crystal; symmetry; case; functional; remark; vertical emission energy if radiative (electron capture at charge +3) [eV]
monoclinic HfO2; P21/c; N on O's site, on the O site with 3 Hf neighbours at a mean 2.08 Å, net spin 0 μB at charge +3 and 1 μB at charge +2, in a metastable form at charge +2; HSE06; "one charge is never the lowest (negative U); a lower electronic state was found; such energies were too low in their lab check"; 0.33